Calculated properties

## Sr3Ir2Sb4 (strontium iridium antimonide) (C2/m)
r2SCAN+rVV10 results
interband contribution to ε_2 at 3 eV: 9.5
interband contribution to ε_2 at 5 eV: 7.0

## BiSn5Se6 (bismuth tin selenide) (C2/m)
r2SCAN+rVV10 results
interband contribution to ε_2 at 0.5 eV: 29
interband contribution to ε_2 at 0.75 eV: 24
interband contribution to ε_2 at 1 eV: 24
interband contribution to ε_2 at 1.25 eV: 23
interband contribution to ε_2 at 1.5 eV: 27
interband contribution to ε_2 at 2 eV: 43

## intermetallic LaCu4Ga8 (I4/mmm)
r²SCAN results
interband contribution to ε_2 at 0.5 eV: 102
interband contribution to ε_2 at 0.75 eV: 64
interband contribution to ε_2 at 1 eV: 61
interband contribution to ε_2 at 1.25 eV: 65
interband contribution to ε_2 at 1.5 eV: 48
interband contribution to ε_2 at 2 eV: 32

## intermetallic Sr3RhCu (P21/m)
r²SCAN results
interband contribution to ε_2 at 0.5 eV: 34
interband contribution to ε_2 at 0.75 eV: 28
interband contribution to ε_2 at 1 eV: 23
interband contribution to ε_2 at 1.25 eV: 16
interband contribution to ε_2 at 1.5 eV: 15
interband contribution to ε_2 at 2 eV: 15

## P3 S1 Sc4 (Pm-3m)
r²SCAN results
interband contribution to ε_2 at 0.5 eV: 7.8
interband contribution to ε_2 at 0.75 eV: 2.5
interband contribution to ε_2 at 1 eV: 4.1
interband contribution to ε_2 at 1.25 eV: 7.6
interband contribution to ε_2 at 1.5 eV: 7.7
interband contribution to ε_2 at 2 eV: 8.0

## ordered Hf0.75Ti0.25 (Pmm2)
r²SCAN results
interband contribution to ε_2 at 3 eV: 17
interband contribution to ε_2 at 5 eV: 7.9

## Y6Mg5Ag (Cmmm)
r²SCAN results
interband contribution to ε_2 at 0.5 eV: 38
interband contribution to ε_2 at 0.75 eV: 23
interband contribution to ε_2 at 1 eV: 18
interband contribution to ε_2 at 1.25 eV: 18
interband contribution to ε_2 at 1.5 eV: 20
interband contribution to ε_2 at 2 eV: 16

## La6AsP2S3 (C2/m)
r2SCAN+rVV10 results
interband contribution to ε_2 at 0.5 eV: 3.5
interband contribution to ε_2 at 0.75 eV: 1.1
interband contribution to ε_2 at 1 eV: 0.44
interband contribution to ε_2 at 1.25 eV: 0.25
interband contribution to ε_2 at 1.5 eV: 0.22
interband contribution to ε_2 at 2 eV: 0.78

## intermetallic BaAu9Zn3 (C2/m)
r²SCAN results
interband contribution to ε_2 at 0.5 eV: 86
interband contribution to ε_2 at 0.75 eV: 59
interband contribution to ε_2 at 1 eV: 44
interband contribution to ε_2 at 1.25 eV: 34
interband contribution to ε_2 at 1.5 eV: 30
interband contribution to ε_2 at 2 eV: 14

## C1 O1 Sc4 (Imma)
r²SCAN results
interband contribution to ε_2 at 0.5 eV: 26
interband contribution to ε_2 at 0.75 eV: 24
interband contribution to ε_2 at 1 eV: 26
interband contribution to ε_2 at 1.25 eV: 14
interband contribution to ε_2 at 1.5 eV: 14
interband contribution to ε_2 at 2 eV: 11

## Rh2CuInB (rhodium copper indium boride) (P4/mmm)
r²SCAN results
interband contribution to ε_2 at 3 eV: 13
interband contribution to ε_2 at 5 eV: 9.1

## Co8PdS8 (Fm-3m)
r²SCAN results
interband contribution to ε_2 at 3 eV: 6.5
interband contribution to ε_2 at 5 eV: 2.6

## intermetallic Ca8AuGa2 (C2/m)
r²SCAN results
interband contribution to ε_2 at 0.5 eV: 48
interband contribution to ε_2 at 0.75 eV: 44
interband contribution to ε_2 at 1 eV: 35
interband contribution to ε_2 at 1.25 eV: 26
interband contribution to ε_2 at 1.5 eV: 21
interband contribution to ε_2 at 2 eV: 11

## Cr2CoB2 (chromium cobalt boride) (P4/mbm)
r²SCAN results
interband contribution to ε_2 at 0.5 eV: 58
interband contribution to ε_2 at 0.75 eV: 40
interband contribution to ε_2 at 1 eV: 31
interband contribution to ε_2 at 1.25 eV: 28
interband contribution to ε_2 at 1.5 eV: 32
interband contribution to ε_2 at 2 eV: 24

## NiAu4Zn2 (I4/mmm)
r²SCAN results
interband contribution to ε_2 at 0.5 eV: 76
interband contribution to ε_2 at 0.75 eV: 96
interband contribution to ε_2 at 1 eV: 84
interband contribution to ε_2 at 1.25 eV: 41
interband contribution to ε_2 at 1.5 eV: 34
interband contribution to ε_2 at 2 eV: 25

## Ba2Mg17 (R-3m)
r²SCAN results
interband contribution to ε_2 at 3 eV: 4.8
interband contribution to ε_2 at 5 eV: 1.1

## NdAuSb (neodymium gold antimonide) (P63/mmc)
r²SCAN results
interband contribution to ε_2 at 3 eV: 13
interband contribution to ε_2 at 5 eV: 8.7

## intermetallic Sr4MgIn2 (R-3m)
r²SCAN results
interband contribution to ε_2 at 3 eV: 5.9
interband contribution to ε_2 at 5 eV: 3.1

## Fe5Co (Cmmm)
r²SCAN results
interband contribution to ε_2 at 3 eV: 16
interband contribution to ε_2 at 5 eV: 6.0

## Ta6IrSb (tantalum iridium antimonide) (Pm-3)
r²SCAN results
interband contribution to ε_2 at 0.5 eV: 78
interband contribution to ε_2 at 0.75 eV: 44
interband contribution to ε_2 at 1 eV: 33
interband contribution to ε_2 at 1.25 eV: 37
interband contribution to ε_2 at 1.5 eV: 38
interband contribution to ε_2 at 2 eV: 42

## intermetallic Sr3LaPd8 (R3m)
r²SCAN results
interband contribution to ε_2 at 0.5 eV: 24
interband contribution to ε_2 at 0.75 eV: 21
interband contribution to ε_2 at 1 eV: 29
interband contribution to ε_2 at 1.25 eV: 26
interband contribution to ε_2 at 1.5 eV: 27
interband contribution to ε_2 at 2 eV: 23

## InSe2 (indium selenide) (Cmcm)
r²SCAN results
interband contribution to ε_2 at 0.5 eV: 1.8
interband contribution to ε_2 at 0.75 eV: 8.8
interband contribution to ε_2 at 1 eV: 4.6
interband contribution to ε_2 at 1.25 eV: 6.1
interband contribution to ε_2 at 1.5 eV: 5.1
interband contribution to ε_2 at 2 eV: 5.2

## Y2IrCuGa4 (Amm2)
r²SCAN results
interband contribution to ε_2 at 3 eV: 15
interband contribution to ε_2 at 5 eV: 10

## intermetallic TaVMoRu (P4mm)
r²SCAN results
interband contribution to ε_2 at 3 eV: 23
interband contribution to ε_2 at 5 eV: 14

## Pd6Bi2P (palladium bismuth phosphide) (Fm-3m)
r²SCAN results
interband contribution to ε_2 at 0.5 eV: 58
interband contribution to ε_2 at 0.75 eV: 64
interband contribution to ε_2 at 1 eV: 47
interband contribution to ε_2 at 1.25 eV: 39
interband contribution to ε_2 at 1.5 eV: 27
interband contribution to ε_2 at 2 eV: 24

## intermetallic Sc3Pd4Ga2 (C2/m)
r²SCAN results
interband contribution to ε_2 at 0.5 eV: 71
interband contribution to ε_2 at 0.75 eV: 57
interband contribution to ε_2 at 1 eV: 41
interband contribution to ε_2 at 1.25 eV: 25
interband contribution to ε_2 at 1.5 eV: 18
interband contribution to ε_2 at 2 eV: 10

## Y2Pt6CuB (yttrium platinum copper boride) (R-3m)
r²SCAN results
interband contribution to ε_2 at 0.5 eV: 61
interband contribution to ε_2 at 0.75 eV: 41
interband contribution to ε_2 at 1 eV: 26
interband contribution to ε_2 at 1.25 eV: 23
interband contribution to ε_2 at 1.5 eV: 25
interband contribution to ε_2 at 2 eV: 25

## intermetallic MgAg2ZnAl (P3m1)
r²SCAN results
interband contribution to ε_2 at 3 eV: 19
interband contribution to ε_2 at 5 eV: 3.2

## intermetallic Zr2Ni9Sn (P4/mmm)
r²SCAN results
interband contribution to ε_2 at 3 eV: 20
interband contribution to ε_2 at 5 eV: 7.1

## intermetallic LiPtBi2 (P-3m1)
r²SCAN results
interband contribution to ε_2 at 3 eV: 9.9
interband contribution to ε_2 at 5 eV: 6.3

## intermetallic Zr3RhPt2Zn3 (P-62m)
r²SCAN results
interband contribution to ε_2 at 3 eV: 16
interband contribution to ε_2 at 5 eV: 9.9

## intermetallic Ca2MgAu2In3 (Cm)
r²SCAN results
interband contribution to ε_2 at 3 eV: 14
interband contribution to ε_2 at 5 eV: 3.7